Calculations on an N atom (in C2H10N3Si; bonded to 2 H and N) of the adsorbed product of the step N-SiH(NMe2)2* + N2H4 → N-SiH(NMe2)(NHNH2)* + HNMe2 (earlier: SiH(NMe2)3 binds at N-H and loses NMe2 as HNMe2) on NH2- and NH-covered beta-phase Si3N4(0001) (6.0 and 6.0 per nm², respectively) (surface coverage 0.67 nm⁻²) with r2SCAN ΔSCF on r2SCAN+rVV10 geometries (remark: not checked against measurements; the product may have lower forms) yield a N 1s XPS chemical shift referenced to the N atom bonded to N and 2 H in the free N2H4 molecule of -2.17 eV, an initial-state contribution to the N 1s core-level shift relative to N bonded to 2 H and N in gas-phase N2H4 of -0.45 eV and a core-hole screening contribution to the N 1s binding energy shift with respect to N bound to 2 H and another N in gaseous N2H4 of -1.72 eV.
With r²SCAN, we obtain for hcp Ru Σ7 (21-30)[0001] symmetrical tilt grain boundary with Ga impurity (most energetically favourable site, 1 impurity atom per 0.61 nm²) a shortest Ga-Ru distance from the solute of 2.39 angstrom, a Bader charge of the gallium solute of 0.39 e and a V_Voronoi of the Ga solute of 13.9 Å3.
Calculations on the product complex of the gas-phase ligand exchange Hf(C2H5)Cl3 + Zn(C2H5)2 → Hf(C2H5)2Cl2 + Zn(C2H5)Cl (singlet) with ωB97X-D3(BJ) yield a Zn–Cl distance (bond formed in the reaction) of 2.30 angstrom and a Mayer bond index of the Zn-Cl bond that the reaction creates of 0.56.
Calculations on Ni on Al's site in α-Al2O3 in R-3c (net spin 1 μB at charge 0 and 2 μB at charge -1) with r²SCAN yield an offset ΔQ of the potential energy curve minima for charge states 0 and -1 of 1.25 amu^½ Å and a max. atomic displacement, 0/-1 of 0.14 angstrom.
With rev-vdW-DF2, we obtain for the reaction HCOOH* → HCO* + OH* on Rh(111) precovered with 2.5 Me-amd per nm² (1.57 nm² cell, Me-amd: N,N'-dimethylacetamidinate) (remark: the barrier may be too high, as the path starts above the reactants' lowest state) a C–O distance in the transition state, breaking bond of 2.13 angstrom, an imaginary frequency of the transition state (magnitude, rigid slab) of 147 cm⁻¹, a net Bader charge on the adsorbate in the activated complex of -0.70 e and a ZPE correction to Ea,fwd of -0.05 eV.
With HSE06 on r2SCAN geometries, we obtain for a Ga atom (bonded to 4 O and 1 H; to 5 O without the defect; 2.02 Å from the defect) at an O vacancy holding two H (charge +2; as one H on metal and a hydroxyl; the missing O was bonded to 3 Ga; nearest metals Ga at 1.8 Å, Ga at 2.1 Å, Ga at 2.1 Å, Ga at 3.1 Å and Ga at 3.6 Å) in amorphous In-Ga oxide (In:Ga = 1:5) (remark: such values missed their lab check; a learned potential made the glass) a ⁷¹Ga QCC (C_Q) of -30.2 MHz.
Calculations on a Zn atom (with a share of the trapped electrons; neighbours O at 1.99, 2.03 and 2.13 Å; nearest metal Zn at 2.63 Å; 1.54 Å from the defect) at an O vacancy (charge 0; the missing O was bonded to 1 Ga and 3 Zn; nearest metals Zn at 1.5 Å, Zn at 1.6 Å, Zn at 1.9 Å, Ga at 1.9 Å and Zn at 3.7 Å) in amorphous Ga-Zn oxide (Ga:Zn = 1:1) with HSE06 on r2SCAN geometries (remark: such values missed their lab check; a learned potential made the glass) yield a ⁶⁷Zn NMR quadrupolar coupling parameter C_Q of 24.1 MHz and a quadrupole asymmetry parameter η of 0.59.
With LAK with a full core hole on r2SCAN geometries, we obtain for an O atom (neighbours Ga at 1.90 Å (which has 4 O), Ga at 1.90 Å (5 O), Ga at 2.12 Å (5 O), Zn at 2.14 Å (4 O); 3.09 Å from the defect) at an O vacancy (charge +2; the missing O was bonded to 3 Ga and 1 Zn; nearest metals Ga at 2.1 Å, Ga at 2.3 Å, Ga at 2.8 Å, Zn at 2.9 Å and Ga at 3.1 Å) in gallium zinc oxide (amorphous, 5 Ga per 1 Zn) (1 eV line broadening, absolute energy scale set by the measured peak of ZnO) (remark: not checked against measurements; a learned potential made the glass; includes a lasting rearrangement of the glass) an O K-edge XAS peak cross-section (1st of 2 peaks) of 1.04 Mb and a peak absorption cross section at the oxygen K edge (2nd peak out of 2) of 1.19 Mb.
With RPBE at r2SCAN's lattice, we obtain for a substitutional Hf impurity at the Al site paired with a substitutional Be impurity at the Al site in aluminium nitride (AlN) (defect charge +1, C1 point symmetry) an average distance between the defect Be atom and 3 neighboring N atoms of 1.706 angstrom.
Calculations on the in-layer Re interstitial defect in free-standing ML 2H-WSe2 with rev-vdW-DF2 (remark: the same atoms are lower as another defect; not checked against measurements) yield a formation enthalpy of the neutral defect relative to hcp Re of 5.91 eV.
Calculations on the intermediate state in In-Sb bond cleavage by OH⁻(aq) in InSb represented by the cluster InCl2(H2O)-SbH2 (3 further explicit waters, etchant at 1 mol/L, hydrolysis; at this point: with the bond broken and no new group other than water on the metal) with ωB97M-V/SMD//B3LYP-D4 yield a bond order (Wiberg) of the In–Sb linkage to the departing fragment of 0.03.
With B3LYP-D4/C-PCM, we obtain for water attack facilitated by NH3(aq) on the SiN_x model cluster Si(NH2)F2-NHSiH3 with rupture of the Si–N bond (3 additional explicit water molecules, 1 M etchant, associative mechanism) (remark: this method missed its lab check; ωB97M-V's Si-N barriers are far below those from measured etch rates) an increase in Gibbs energy at 25 °C across the pair of points setting the barrier in ωB97M-V of 43.2 kJ/mol.
With r²SCAN, we obtain for interstitial O near the interface of Al2O3 on Al0.25Ga0.75N(0001) (3.8 Å into the amorphous Al2O3 from interface 1, the Ga face, (0001), of Al0.25Ga0.75N against Al2O3, bonded to 2 Al + 1 O at charge 0, bonded to 3 Al at charge -2) (remark: one site in one model; the same calculation in HSE06 missed its lab check) an Et − Ev (0/-2), Al0.25Ga0.75N of 0.94 eV.
With r2SCAN+rVV10, we obtain for one N2 molecule in amorphous InGaZnO4 (at one cell's bottleneck, in a ring of 4 Ga, 1 In, 1 Zn and 6 O atoms, centred 1.24 Å from the nearest atom of the undisturbed glass, closest contact N to O 2.04 Å, at the transition state) (remark: a learned potential made the glass; bonds of the glass change; a lower path may be missing) a highest harmonic frequency of the guest (host atoms fixed) of 2360 cm⁻¹, a harmonic vibrational frequency of the guest's 2nd highest mode with the glass atoms frozen of 380 cm⁻¹, a 3rd highest guest harmonic frequency in the frozen-host approximation of 330 cm⁻¹, a 4th highest harmonic normal-mode frequency of the gas species with the glass network fixed of 220 cm⁻¹ and a 5th highest harmonic normal-mode frequency of the gas species with the glass network fixed of 190 cm⁻¹.
With r2SCAN ΔSCF on r2SCAN+rVV10 geometries, we obtain for a Cl atom (in Cl3Si; bonded to Si; one of 3 alike) of reacted Si2Cl6 (split into Cl3Si (on Pt), Cl2Si (on Pt) and Cl (on Pt)) on bare Pt(111) (coverage 0.94 per nm²) (remark: its lab check passed, but had no case like this; other products may be lower) a binding energy of the Cl 2p3/2 photoemission line (zero at the Fermi level, calibrated using one measured line) of 198.73 eV.
With HSE06+D3(BJ), we obtain for interstitial H near the interface of amorphous HfO2 on monolayer WS2 (0.4 Å into the monolayer WS2 from interface 1, bonded to 1 O at charge +1, bonded to 1 Hf at charge -1) (remark: one site in one model; a metastable level; its depth differs with its charge; this method missed its lab check; includes rebonding) an unrelaxed 0 → -1 transition level above the valence band of monolayer WS2 of 1.72 eV, a reorganisation energy released in charge state -1 after vertical charge transition from 0 of 1.18 eV and a total mass-weighted displacement, 0/-1 of 10.4 amu^½ Å.
Calculations on a substitutional W impurity at the Hf site paired with a substitutional Si impurity at the Hf site in hafnium zirconate (HfZrO4) in Pc (polar orthorhombic phase, Hf and Zr in alternate (001) planes, charge -1, spin 3/2, about C1 symmetry, nucleus: O with 2 Zr at 2.00 to 2.14 Å and 1 W at 2.06 Å, 2.06 Å from the atom with the most spin) with HSE06 (remark: the sign means little, as η is near 1) yield a CQ(¹⁷O) of 2.32 MHz and a η of 0.93.
With DD-PBE0, we obtain for (N2)_i in a-InZnO (In:Zn = 1:1) (mean over sites next to voids) (remark: a learned potential made the glass; not checked against measurements; a lower hop is often missed; one hop doesn't show how mobile it is) a minimum energy barrier for one N2 hop to another site at charge 0 of 1.60 eV.
Calculations on randomly placed S atoms on Al sites in CuAl2 in I4/mcm (11.9 per 100 lattice sites, or 18% of the Al sites) with PBEsol (remark: the lattice partly rebuilt itself on relaxing) yield a DOS at EF of 0.29 states/(eV atom).
Calculations on the first intermediate in the aqueous cleavage of the Si-Si bond of SiH(SiH3)(OH)-SiH3 (a cluster model of silicon) by water (helped by NH3) (3 further explicit waters, etchant at 1 mol/L, associative path; at this point: adduct) with ωB97M-V/SMD//B3LYP-D4 yield a Si–Si(leaving group) Wiberg bond index of 0.94, an intrinsic atomic orbital partial charge on the central silicon atom of 0.72 e and an IAO-derived partial atomic charge on the Si being displaced of 0.33 e.
Calculations on the aqueous-phase attack of the HF2⁻ ion that cleaves the Si–N bond of SiF3-NHSiH3 (a cluster representing silicon nitride) (4 additional explicit H₂O, etchant at 1 mol L⁻¹, alternative pathway (associative) rather than the lowest found) with PBE0-D3(BJ)/SMD//B3LYP-D4 (remark: this method missed its lab check; ωB97M-V's Si-N barriers are far below those from measured etch rates) yield an overall free-energy barrier ΔG‡ (25 °C, largest climb from the reactants or any earlier minimum) of 36.6 kJ/mol.
Calculations on gaseous V(SiH3)Cl3 with ωB97M-V//ωB97X-D3(BJ) yield a multiplicity of the most stable spin state of 2.
Calculations on the gas-phase dissociative electron attachment e⁻ + SnF(hmds) → Sn(hmds)⁻ + F (hmds: bis(trimethylsilyl)amido) with B2GP-PLYP-D3(BJ)//ωB97X-D3(BJ) (remark: not checked against measurements) yield an Eth (thermochemical, 0 K) of 4.18 eV.
Calculations on a surface C atom (bonded to 3 C, and to C of the adsorbate; 0.2 Å above the adsorbate-free surface's top heavy atom; one of 2 alike) beside reacted AlMe2Cl (split into CH2AlCl (on C), CH3 (on C) and H (on C)) on bare diamond(100), with symmetric dimers (2×1) (coverage 0.99 per nm²) with r2SCAN ΔSCF on r2SCAN+rVV10 geometries (remark: its lab check passed, but had no case like this; other products may be lower) yield an EB(C 1s) (adsorbate-free surface E_vac = 0, calibrated to one experimental line) of 290.61 eV, a C 1s core-level shift with respect to the substrate line of -0.34 eV, a C 1s core-level shift excluding final-state screening, relative to the same line of the substrate of -0.32 eV and a screening component of the substrate-referenced carbon 1s binding-energy shift of -0.02 eV.